- stannite-type Cu2ZnSiTe4: perturbation theory (r2SCAN) electronic relative permittivity εel provided to AMSET 11.2